PbGeSi14 (P-42m), neutral Li interstitial, 32-atom cell, from the pure elements; PBEsol; defect formation enthalpy ΔH_f: -0.1 eV